According to PW91, FeBiO₃ (P4mm) (remark: not the ground state; doubtful: it includes the strain energy of another functional's geometry) has a formation energy from the elements of -1.32 eV atom⁻¹.
At the PET-MAD-S 1.6 (machine-learned potential) level, Pb2GeSe3 (P3m1) (P3m1 order with 17% unlike pairs) shows a formation energy from the elements of -0.48 eV atom⁻¹.
At the PBE level, GaInBAs₃ (P3m1) shows a formation energy from the elements of 0.07 eV atom⁻¹.
According to PBE+U, Mn₂SbVO₆ (P1̄) has a formation energy from the elements of -2.13 eV atom⁻¹.